DFT results

When a Te antisite on the Li site in LiO₅TeV (space group P2₁2₁2₁, #19) is calculated with r2SCAN with HSE06 band edges, the E(5+/3+) - E_VBM is 1.07 eV, the E_CBM - E(5+/3+) is 2.95 eV, the E(3+/2+) - E_VBM is 2.15 eV, the E_CBM - E(3+/2+) is 1.87 eV, the E(0/-) - E_VBM is 4.01 eV and the E_CBM - E(0/-) is 0.01 eV.
When AuO₄S (space group Pbca, #61) is calculated with r2SCAN+rVV10, the electron affinity EEA of the free-standing monolayer is 6.63 eV, the layer thickness z_max − z_min from atomic coordinates is 5.47 Å, the lattice strain on going from bulk to free-standing monolayer is -2.2 %, the bulk layer spacing d is 4.96 Å and the shortest interlayer contact is 2.90 Å.
When a neutral O vacancy in BaSr2GaO4F (space group I4/mcm) (O-rich) is calculated with r²SCAN, the formation enthalpy is 5.18 eV.
When interstitial H in Bi2Ti2O7 (space group C2/m) (in the growth that favours it most) is calculated with r2SCAN with HSE06 band edges, the formation energy at the VBM for charge state +1 is -1.73 eV and the formation energy at the VBM for charge state -1 is 4.06 eV.
When Au₂La (0001) (space group P6/mmm, #191) (outermost layer 2 Au, subsurface La and, on the other side, outermost layer La, subsurface 2 Au) is calculated with r²SCAN, the averaged surface energy E_surf is 0.99 J m-2 and the mean direction-averaged surface stress (tensile positive) is -0.2 N/m.
We ran r2SCAN with HSE06 band edges on a Nb antisite on the Mg site in 1:2 ordered perovskite Ba₃MgNb₂O₉ (remark: further charges may be stable) and found that its unpaired-spin count for q = +3 is 0.00 and its unpaired-spin count for q = 0 is 3.
When AlCo₄Mn₃ (101) (space group I4/mmm, #139) (outermost layer a half-occupied layer of Al, subsurface Co) is calculated with r²SCAN, the Mn magnetic moment (topmost sites, within atomic spheres) is 3.55 Bohr magnetons.
When a Ni substitutional on C in 4H-CSi (space group P6₃mc, #186) (site at 0 0 0.19, multiplicity 2, Wyckoff letter a) is calculated with r2SCAN with HSE06 band edges, the E(2+/+) - E_VBM is 1.53 eV, the E_CBM - E(2+/+) is 1.61 eV, the E(+/0) - E_VBM is 2.04 eV, the E_CBM - E(+/0) is 1.10 eV, the E(0/-) - E_VBM is 2.81 eV and the E_CBM - E(0/-) is 0.33 eV.
We ran r²SCAN on inverse spinel In₂MgO₄ (001) (space group P4₁22, #91) (outermost layer a half-occupied layer of In, subsurface O, MgInO₃, In, MgInO₃, O, In and MgInO₄) and found that its filled surface-state position with respect to the VB maximum is 0.77 eV and its direction-averaged surface stress (tensile positive) is 1.0 N/m.
When the (100) surface of NaUP3O11 (space group P21/c) (ending in 2 O over O, from the bulk band edges) is calculated with HSE06, the EA is 3.65 eV.
When GaO₅V₂ (010) (space group P-1, #2) (outermost layer 2 O, subsurface 2 O and GaVO₂, from the bulk band edges) is calculated with r²SCAN, the EA is 4.92 eV.
We ran r2SCAN with HSE06 band edges on a Ho substitutional on Pb in β-O₃PbTe and found that its E_ZPL (hole capture, initial charge 0) is 3.21 eV, its relaxation energy for hole capture in charge state 0 is 1.36 eV, its average phonon energy ⟨ħω⟩ for hole trapping at a defect of charge 0 is 47 meV, its lower limit on the Huang–Rhys factor for hole capture by a center of charge 0 is 29.2, its classical hole capture barrier (q = 0) is 0.63 eV and its vertical emission energy for radiative hole capture by the 0 state is 1.85 eV.
When a vacancy on the Te sublattice in sulvanite-type Cu₃Te₄V is calculated with r2SCAN+rVV10 with HSE06 band edges, the E(+/0) - E_VBM is 0.64 eV and the E_CBM - E(+/0) is 0.46 eV.
We ran HSE06 on spinel CdIn₂S₄ (110) (outermost layer a half-occupied layer of S, subsurface a half-occupied layer of In, a half-occupied layer of S and CdInS₂, from the bulk band edges) and found that its EA is 5.01 eV.
We ran r²SCAN on the (001) surface of CeFe2Al10 (space group Cmcm) (ending in CeAl4 over Al) and found that its E_vac − EF is 3.91 eV.
We ran r²SCAN on Ag₂CuN₄O₁₂ (space group P-1, #2) and found that its magnetic moment per atom is 0.05 μB/atom.